Calculated properties

crystal & symmetry & method & shear modulus G [GPa] & elastic modulus (E) [GPa] & experiment \\
\hline
SO$_{2}$F$_{2}$ & P4$_{1}$2$_{1}$2 & r2SCAN+rVV10 & 5 & 13 & - \\
Al$_{4}$Mo & Cm & r2SCAN meta-GGA & 81 & 198 & - \\
InCdPS & R3m & r2SCAN meta-GGA & 26 & 68 & - \\
Sc3SnTe2 & Immm & r2SCAN+rVV10 & 41 & 102 & - \\
Y$_{3}$Ca & P$\bar{6}$m2 & r2SCAN meta-GGA & 21 & 51 & - \\
Hf$_{3}$Sb & I$\bar{4}$ & r2SCAN+rVV10 & 58 & 151 & - \\
Mg3Ir4Sn & Pmmm & r2SCAN meta-GGA & 95 & 241 & - \\
Hf2Pd3Cu & P4mm & r2SCAN meta-GGA & 65 & 173 & - \\
Zn$_{9}$Cu$_{2}$Y & I4$_{1}$/amd & DFT (PBEsol) & 62 & 156 & - \\
SnSrO$_{3}$ & P6$_{3}$/mmc & r2SCAN meta-GGA & 44 & 118 & - \\
BiW$_{7}$P$_{16}$O$_{56}$ & P$\bar{1}$ & r2SCAN+U & 41 & 100 & - \\
Ni$_{12}$Li$_{2}$P$_{7}$ & P$\bar{6}$ & r2SCAN meta-GGA & 51 & 140 & - \\
LaBiO3 & R3c & r2SCAN meta-GGA & 18 & 48 & - \\
YB$_{6}$ & Pm$\bar{3}$m & r2SCAN+rVV10 & 87 & 224 & Young's modulus = 383 GPa \\
NbTlB$_{2}$O$_{6}$ & Pna2$_{1}$ & r2SCAN meta-GGA & 26 & 64 & - \\
ordered LiTa$_{0.75}$Nb$_{0.25}$O$_{3}$ & R3 & r2SCAN meta-GGA & 86 & 211 & - \\
In$_{36}$MnTe$_{18}$Se$_{17}$ & P3m1 & r2SCAN+rVV10 & 16 & 39 & - \\
wolframite-type WMgO$_{4}$ & P2/c & r2SCAN meta-GGA & 67 & 175 & - \\
MgCu$_{2}$SiTeSe$_{3}$ & Cm & r2SCAN+rVV10 & 25 & 66 & - \\
FeCo$_{2}$Si & Fm$\bar{3}$m & r2SCAN meta-GGA & 124 & 315 & - \\
CrYO$_{4}$F & P2$_{1}$/c & r2SCAN meta-GGA & 39 & 101 & - \\
ZnBe$_{4}$Pd$_{5}$ & P4/mmm & r2SCAN meta-GGA & 82 & 214 & - \\
Zr$_{2}$N & P4$_{2}$/mnm & r2SCAN+rVV10 & 75 & 199 & - \\
Mn$_{12}$Ge$_{4}$N$_{3}$ & P4/m & r2SCAN meta-GGA & 48 & 122 & - \\